Simulation summary

| formula | system | theory | remark | result |
|---|---|---|---|---|
| unimolecular decomposition of IrOI$_2$(g) to IrOI(g) and I(g) | - | PBE0-D3(BJ)//ωB97X-D3(BJ) | not checked against measurements; includes a large, rough spin-orbit shift; a ground state's spin is unsure | BDE at 0 K 2.45 eV |
| HfO$_2$:Al (Pca2₁, 6.25% cation-site substitution, 1.56% of O sites vacant for charge balance) | (111) layer biaxially strained by +1%, one Hf$_{30}$Al$_2$O$_{63}$ quasirandom cell, no configurational averaging | DFT (PBEsol) | not checked against measurements | lattice parameter a 5.247 Å; lattice parameter b 5.009 Å; unit-cell edge c 5.038 Å |
| c-indium(III) oxide | pair made of a substitutional N impurity at the O site and a substitutional N impurity at the O site, charge +1, spin 1/2, about C2 symmetry, nucleus: O with 4 In at 2.11 to 2.24 Å, 2.92 Å from the atom with the most spin, mean of 2 alike | r2SCAN on HSE06 geometries | rough, as it's sensitive to the k-mesh; in a test radical the isotropic part was over 25% off the all-electron value | isotropic hyperfine parameter a for ¹⁷O 1.74 MHz; oxygen-17 anisotropic hyperfine constant b, defined by A∥ = a + 2b -1.29 MHz |
| bond scission of adsorbed SiSiSi that gives Si$_2$* and Si* on molybdenum (321) | - | r2SCAN+rVV10//rev-vdW-DF2 | the same calculation in rev-vdW-DF2 missed its lab check; an adsorbate's atoms are at most weakly bonded to each other | forward barrier E$_a$,fwd, referenced to the adsorbed reactant 0.47 eV |